Simulation summary

Compound & Space group & Case & Functional & Remark & Result \\
\hline
SbB$_{5}$N$_{6}$ & Amm2, no. 38 & - & PBE+D3(BJ) & doubtful & near-Fermi-level density of states (DOS, window half-width ≈ 0.4 eV) 0.233 states/eV per atom \\
Ti$_{5}$SnN$_{6}$ & C2/m, no. 12 & - & revPBE & - & near-Fermi-level density of states (DOS, window half-width ≈ 0.4 eV) 0.445 states/eV per atom \\
Co$_{3}$Ag & I4/mmm, no. 139 & spin-restricted & GGA-PBEsol & - & near-Fermi-level density of states (DOS, window half-width ≈ 0.4 eV) 2.443 states/eV per atom \\
Ni$_{2}$HgSe$_{3}$ & P$\bar{3}$m1, no. 164 & at the lattice parameters of Pt$_{2}$HgSe$_{3}$ & optB86b-vdW & - & near-Fermi-level density of states (DOS, window half-width ≈ 0.4 eV) 0.369 states/eV per atom \\
HfTi$_{6}$C$_{7}$ & R$\bar{3}$m, no. 166 & pressurized to 12 GPa & GGA-PBEsol & - & near-Fermi-level density of states (DOS, window half-width ≈ 0.4 eV) 0.161 states/eV per atom \\
PtGe2 & Cmce & on the lattice of NiGe2 & revTPSS & - & near-Fermi-level density of states (DOS, window half-width ≈ 0.4 eV) 0.284 states/eV per atom \\
RuCo3Si8 & R-3m & - & LDA & - & near-Fermi-level density of states (DOS, window half-width ≈ 0.4 eV) 0.347 states/eV per atom \\
MnFe$_{2}$Pt$_{3}$Ni$_{6}$ & Pmm2, no. 25 & biaxially strained by +1.2% in the (100) plane & AM05 & - & near-Fermi-level density of states (DOS, window half-width ≈ 0.4 eV) 0.851 states/eV per atom; electron spin polarization in an energy window around E$_{F}$ -34.72 %; largest local magnetic moment (spin contribution) 3.417 μB \\
MoSnO4 & Cmmm & +3.6% shear strain between [010] and [100] & GGA-PBE & - & near-Fermi-level density of states (DOS, window half-width ≈ 0.4 eV) 0.407 states/eV per atom; largest local magnetic moment (spin contribution) 1.469 μB; strain energy 2.059 meV per atom; τ 1.447 GPa \\
MoW$_{2}$N$_{3}$ & P$\bar{6}$2c, no. 190 & biaxially strained by +2% in the (11$\bar{2}$0) plane & TPSS & - & near-Fermi-level density of states (DOS, window half-width ≈ 0.4 eV) 0.480 states/eV per atom; average in-plane stress (tensile positive) 11.34 GPa \\
SnPb4Si & P3m1 & - & r²SCAN & - & near-Fermi-level density of states (DOS, window half-width ≈ 0.4 eV) 0.257 states/eV per atom \\
α-AgF$_{2}$ & Pbca, no. 61 & +3% biaxial strain parallel to (001), zero out-of-plane strain & optB88-vdW & - & near-Fermi-level density of states (DOS, window half-width ≈ 0.4 eV) 0.519 states/eV per atom; strain energy 9.363 meV per atom; average in-plane stress (tensile positive) 4.078 GPa \\